We ran r²SCAN on r²SCAN+rVV10 geometries on a surface Ti atom (bonded to 4 O, and to S of the adsorbate; 1.5 Å below the adsorbate-free surface's top heavy atom) beside the adsorbed product of the step OH* + H2S → SH* + H2O on hydroxylated (001) face of anatase-phase TiO<sub>2</sub> bearing 4.7 terminal OH groups per square nanometer (coverage 0.78 per nm²) (remark: the real surface's full reconstruction is left out; the product may have lower forms) and found that its Ti Bader charge (ground state) is 2.19 e and its final-state Bader charge of Ti, including the core-hole charge is 1.95 e.
We ran r2SCAN on substitutional silver on the titanium site in tetragonal SrTiO<sub>3</sub> in I4/mcm, No. 140 (charge -3, atom: Ti with 6 O at 1.78 to 2.05 Å, 3.9 Å from the defect) and found that its net Bader charge on Ti in the ground state is 2.24 e and its Bader charge difference Δq of Ti (defective minus pristine crystal) is -0.05 e.